1. As2O3Te2Cl8 (I-4, No. 82): r²SCAN+D4 density 3.01 g/cm3
2. LiPt2Cu (Pmm2, No. 25): DFT-PBEsol density 14.25 g/cm3, DOS at the Fermi level 0.37 per eV per atom
3. Y2Zn6Ge3 (P-62m): r²SCAN+rVV10 density 6.77 g/cm3, formation energy with respect to competing phases 9 meV per atom, cohesive energy per atom 3.26 eV per atom, DOS at the Fermi level 0.15 per eV per atom
4. KLiAs2 (C2221): r²SCAN+rVV10 density 3.19 g/cm3, cohesive energy per atom 2.75 eV per atom
5. CsBiZr2O6 (P4/mmm, No. 123): DFT-PBE density 5.50 g/cm3, formation energy with respect to competing phases 86 meV per atom, cohesive energy per atom 5.93 eV per atom
6. SrCaSi (Pnma): r²SCAN+rVV10 density 2.88 g/cm3, formation energy with respect to competing phases -19 meV per atom, cohesive energy per atom 3.55 eV per atom
7. ordered ZrTe0.5Se0.5 (P-6m2, No. 187): optB86b-vdW density 7.40 g/cm3, formation energy with respect to competing phases 22 meV per atom, DOS at the Fermi level 0.12 per eV per atom
8. Sm3Ga5SiO14 (P3, No. 143): DFT-r2SCAN density 6.26 g/cm3, formation energy with respect to competing phases 34 meV per atom